Formula  Symmetry  System  Functional  Remark  Result  expt.
ZnTe (zinc telluride)  P6_422  under biaxial strain of +1.5% in the (0001) plane  HSE06@PBE  -  calculated band gap 0.98 eV  unstrained ZnTe (F-43m): band gap = 2.26 eV (bulk)
IrNi2PdSi4  Pm  -  GGA-PBE  doubtful: it includes the strain energy of another functional's geometry  enthalpy of formation -0.54 eV per atom  -
ordered Mg0.5Zn0.5O  Pmc2_1  -  GGA-PBEsol  -  enthalpy of formation -2.11 eV per atom  -
Co3Ir3MoTi  P-4m2  +2% biaxial (001) strain at constant perpendicular cell length  PW91  -  density of electronic states g(E) within roughly 0.2 eV on either side of the Fermi level 0.712 states/eV per atom  -
ordered Hf0.5Ti1.5N  Amm2  -  PET-MAD-S 1.6 (machine-learned potential)  -  atomic volume 13.1 Å³/atom  -
Ga4Te2SeS  P3m1  -  PBE+D3(BJ)  -  atomic volume 26.4 Å³/atom  -
VOF  P21/c  +1% uniaxial strain along [001], other dimensions held  GGA-PBEsol  -  magnetic moment 0.67 Bohr magnetons per atom  -
ZrPt3S4Se4  P2/m  -  rVV10  -  enthalpy of formation -0.60 eV per atom  -
Mn3NiP  P4/mmm  -  GGA-PBE  not the ground state  atomic volume 15.7 Å³/atom  -
V4ZnPbC2  P-6m2  on the lattice of Ti4ZnPbC2  GGA-PBEsol  -  density of electronic states g(E) within roughly 0.2 eV on either side of the Fermi level 0.837 states/eV per atom  -
MoSi2Ti  P2_1/m  -1.2% strain applied along the [001] axis  GGA-PBEsol  -  density of electronic states g(E) within roughly 0.2 eV on either side of the Fermi level 0.499 states/eV per atom; energy difference ΔE with respect to the unstrained lattice 1.191 meV atom⁻¹; tension-positive uniaxial stress -2.363 GPa  -
WSTe  R3m  -  DFT-LDA  -  enthalpy of formation -0.49 eV per atom  -
ordered MnSe0.25Te0.75  P4mm  under biaxial strain of -1% in the (001) plane  rev-vdW-DF2  -  magnetic moment 0.00 Bohr magnetons per atom  -
Si11Sn  Cm  -  r²SCAN  -  atomic volume 23.0 Å³/atom  -
AlTaO4 (aluminium tantalate)  P-4m2  -  GGA-PBE  doubtful  hole conductivity effective mass (directional harmonic mean) 1.007 m_0  -
CdMnAsCl  R3m  -  PET-OMat-S (machine-learned potential)  not the ground state  Voigt–Reuss–Hill shear modulus 7.81 GPa; Young's modulus (Voigt–Reuss–Hill average) 21.68 GPa; elastic modulus C11 46.73 GPa; elastic modulus C12 32.03 GPa; elastic modulus C13 22.45 GPa; elastic modulus C33 45.50 GPa  -